Simulation summary

r2SCAN+rVV10 run on LaLiNa₂I₆ (R3) finished: Bader partial charge averaged over Na sites = 0.86 e, Bader partial charge averaged over Li sites = 0.92 e, Bader partial charge averaged over La sites = 1.89 e, Bader partial charge averaged over I sites = -0.76 e
DFT-r2SCAN run on ScPd (Pm-3m) finished: Bader partial charge averaged over Sc sites = 1.60 e, Bader partial charge averaged over Pd sites = -1.60 e
DFT-r2SCAN run on Sn₆Nb₆Zr (P6/mmm) finished: Bader partial charge averaged over Zr sites = 1.38 e, Bader partial charge averaged over Nb sites = 0.51 e, Bader partial charge averaged over Sn sites = -0.74 e
DFT-r2SCAN run on Dy4Bi2S9 (Pnma) finished: Bader partial charge averaged over Dy sites = 1.96 e, Bader partial charge averaged over Bi sites = 1.39 e, Bader partial charge averaged over S sites = -1.18 e